Calculated properties

crystal  case  functional  remark  Se 3d core-level binding energy shift, referenced to the mean line inside monolayer WSe2 without the defect [eV]
amorphous HfO2 on monolayer WSe2  Se atom (bonded to 3 W at 2.49 to 2.52 Å; 3.0 Å from the defect's centre; 1.7 Å into the monolayer WSe2 from the interface) at an O dangling bond (backed by two Hf) with Cl in place of the O (charge 0; 0.9 Å into the amorphous HfO2 from the interface) in a stack  HSE06 ΔSCF on HSE06+D3(BJ) geometries  atoms' shifts narrowly missed their lab check; one small model of the interface  -0.17